Calculated properties

In-Zn-O in the amorphous phase (In:Zn at. ratio 1:1), O atom (neighbours Zn at 1.91 Å (which has 4 O), Zn at 2.00 Å (4 O), In at 2.11 Å (6 O); 2.09 Å from the defect) at an O vacancy holding one H (charge +1; as H on metal; the missing O was bonded to 1 In and 3 Zn; nearest metals Zn at 1.7 Å, In at 2.2 Å, Zn at 2.4 Å, Zn at 2.5 Å and In at 3.3 Å) / LAK on r2SCAN geometries (remark: such values missed their lab check; a learned potential made the glass) / quadrupole coupling C_Q of ¹⁷O: 3.52 MHz / field-gradient asymmetry η: 0.79
amorphous mixed oxide of indium, gallium and zinc in the atomic proportions 4:1:1, O atom (neighbours Zn at 1.94 Å (which has 5 O), In at 2.04 Å (6 O), In at 2.05 Å (5 O); 3.16 Å from the defect) at an O vacancy (charge 0; the missing O was bonded to 3 In and 1 Zn; nearest metals In at 1.9 Å, In at 2.0 Å, In at 2.4 Å, Zn at 2.7 Å and Ga at 3.6 Å) / LAK on r2SCAN geometries (remark: such values missed their lab check; a learned potential made the glass; it may ionize in a larger cell) / quadrupole coupling C_Q of ¹⁷O: 4.39 MHz / field-gradient asymmetry η: 0.11
amorphous InGaZnO₄, O atom (bonded to 2 In and 2 Zn; 3.79 Å from the defect) at an O vacancy (charge +2; the missing O was bonded to 1 In and 2 Zn; nearest metals In at 2.2 Å, Zn at 2.4 Å, Zn at 2.5 Å, Ga at 2.7 Å and Ga at 2.8 Å) / r2SCAN (remark: such values missed their lab check; a learned potential made the glass) / quadrupole coupling C_Q of ¹⁷O: 3.29 MHz / field-gradient asymmetry η: 0.20
amorphous mixed oxide of indium, gallium and zinc in the atomic proportions 1:1:2, O atom (bonded to 1 In and 3 Zn; to 1 In and 2 Zn without the defect; 2.60 Å from the defect) at interstitial H (charge -1; as H on metal; nearest metals Zn at 1.7 Å, In at 1.9 Å, Zn at 2.3 Å, Zn at 2.9 Å and Ga at 3.1 Å) / r2SCAN (remark: such values missed their lab check; a learned potential made the glass; usually not the lowest form at this charge; includes a lasting rearrangement of the glass) / quadrupole coupling C_Q of ¹⁷O: 1.57 MHz / field-gradient asymmetry η: 0.59
amorphous mixed oxide of indium, gallium and zinc in the atomic proportions 10:1:1, O atom (bonded to 2 In, 1 Ga and 1 Zn; 2.44 Å from the defect) at interstitial H (charge -1; as H on metal; nearest metals Zn at 1.8 Å, In at 2.0 Å, In at 2.1 Å, Zn at 3.2 Å and In at 3.3 Å) / HSE06 on r2SCAN geometries (remark: such values missed their lab check; a learned potential made the glass; usually not the lowest form at this charge; the sign means little, as η is near 1) / quadrupole coupling C_Q of ¹⁷O: -2.32 MHz
amorphous In-Ga oxide (In:Ga = 1:5), O atom (bonded to 3 Ga at 1.88 to 1.91 Å), defect-free, quenched sample 2 / HSE06 on r2SCAN geometries (remark: such values missed their lab check; a learned potential made the glass) / quadrupole coupling C_Q of ¹⁷O: 6.67 MHz
amorphous mixed oxide of indium, gallium and zinc in the atomic proportions 3:1:1, O atom (bonded to 3 In; to 4 In without the defect; 2.44 Å from the defect) at an O vacancy holding one H (charge -1; as H on metal; the missing O was bonded to 3 In and 1 Ga; nearest metals Ga at 1.4 Å, In at 2.0 Å, In at 2.5 Å, In at 3.6 Å and Ga at 3.9 Å) / r2SCAN (remark: such values missed their lab check; a learned potential made the glass; metals trap two of the electrons, and in HSE06 such forms are almost never as stable as charge +1) / quadrupole coupling C_Q of ¹⁷O: 1.97 MHz / field-gradient asymmetry η: 0.38
amorphous mixed oxide of indium, gallium and zinc in the atomic proportions 4:2:3, O atom (bonded to 3 In and 1 Zn; 3.50 Å from the defect) at interstitial H (charge -1; as H on metal; nearest metals In at 1.8 Å, Zn at 2.3 Å, In at 2.8 Å, Zn at 3.0 Å and Zn at 3.1 Å) / LAK on r2SCAN geometries (remark: such values missed their lab check; a learned potential made the glass; usually not the lowest form at this charge; the sign means little, as η is near 1) / quadrupole coupling C_Q of ¹⁷O: -2.74 MHz
amorphous In-Ga-Zn oxide (In:Ga:Zn = 2:2:1), O atom (bonded to 2 In and 1 Ga; 2.79 Å from the defect) at interstitial H (charge -1; as H on metal; nearest metals In at 1.9 Å, In at 1.9 Å, Zn at 3.0 Å, Ga at 3.3 Å and In at 3.4 Å) / HSE06 on r2SCAN geometries (remark: such values missed their lab check; a learned potential made the glass; usually not the lowest form at this charge; the sign means little, as η is near 1) / quadrupole coupling C_Q of ¹⁷O: -4.09 MHz
amorphous Ga-Zn oxide (Ga:Zn = 2:1), O atom (bonded to 2 Ga and 2 Zn; to 2 Ga and 1 Zn without the defect; 2.82 Å from the defect) at an O vacancy (charge +2; the missing O was bonded to 2 Ga and 2 Zn; nearest metals Ga at 1.8 Å, Zn at 2.3 Å, Zn at 2.6 Å, Ga at 2.6 Å and Zn at 3.0 Å) / LAK on r2SCAN geometries (remark: such values missed their lab check; a learned potential made the glass; includes a lasting rearrangement of the glass) / quadrupole coupling C_Q of ¹⁷O: -2.80 MHz
amorphous mixed oxide of indium, gallium and zinc in the atomic proportions 2:1:1, O atom (bonded to 1 In, 1 Ga and 1 Zn; to 2 In, 1 Ga and 1 Zn without the defect; 3.09 Å from the defect) at interstitial H (charge -1; as H on metal; nearest metals Zn at 1.7 Å, In at 1.9 Å, In at 2.6 Å, Zn at 2.7 Å and In at 3.0 Å) / LAK on r2SCAN geometries (remark: such values missed their lab check; a learned potential made the glass; usually not the lowest form at this charge) / quadrupole coupling C_Q of ¹⁷O: 3.57 MHz
amorphous mixed oxide of indium, gallium and zinc in the atomic proportions 1:1:4, O atom (bonded to 1 In, 1 Ga and 2 Zn at 1.94 to 2.11 Å), defect-free, quenched sample 1 / LAK on r2SCAN geometries (remark: such values missed their lab check; a learned potential made the glass) / quadrupole coupling C_Q of ¹⁷O: 2.53 MHz